First-principles data

Formula; Space group; Case; Functional; Remark; Result
W(110), with half a layer of O in threefold hollows (2×1); -; "etch step *W + *OH + HF(g) → *W-F + H2O(g) (HF turning OH into H2O; once the site has reacted with 1 HF), surface area of 1.13 nm² per cell"; r²SCAN+rVV10; not checked against measurements; "Ea from the adsorbed state 0.33 eV; saddle-point energy relative to the separated reactants -0.28 eV; reverse barrier from the adsorbed products 0.48 eV"
Ta5B6; Cmmm; at the r2SCAN equilibrium geometry, lattice constants ordered a < c < b; HSE06 + Boltzmann transport with a constant mean free path; the same calculation in r2SCAN missed its lab check; "single-band carrier concentration at 295 K from the absolute value of the mean RH 2.20 ×10²² cm⁻³; Hall mobility at 295 K normalized to a 1 nm mean free path 2.17 cm2/V·s"